DFT results

* HCOO adsorbed on Ir(111) with a precoverage of 3.9 CO nm⁻², 1.03 nm² cell: r2SCAN+rVV10//rev-vdW-DF2 (remark: the same calculation in rev-vdW-DF2 missed its lab check on clean surfaces) E$_{form}$ (ref. H$_2$O(g), CH$_4$(g), H$_2$(g)) 1.23 eV, coverage-induced change in adsorption energy from the clean surface (positive if weaker) 0.10 eV
* Zr(N(CH3)2)Cp adsorbed on Al-terminated D023-ZrAl3(110): optB88-vdW//rev-vdW-DF2 (remark: the same calculation in rev-vdW-DF2 missed its lab check) ΔE$_f$ [Zr(s), CH$_4$(g), NH$_3$(g), H$_2$(g) reference] 3.95 eV